Calculated properties

rutile TiO2 [P42/mnm], Mn on Ti's site, charge +1, spin 2, about C1 symmetry, nucleus: Ti with 6 O at 1.81 to 2.19 Å, 3.82 Å from the atom with the most spin, mean of 2 alike by hybrid DFT (HSE06) (remark: hardly checked against measurements for such a metal; a lower, rearranged state exists) → principal ⁴⁷Ti hyperfine value (smallest in size) 0.55 MHz, principal ⁴⁷Ti hyperfine value (middle in size) 0.58 MHz, principal ⁴⁷Ti hyperfine value (largest in size) 0.66 MHz, core-polarization part of the isotropic ⁴⁷Ti hyperfine coupling -0.17 MHz